According to SevenNet-0 (machine-learned potential), tetragonal K2SbO3F [I4mm, No. 107] has a volume of 15.8 Å³/atom.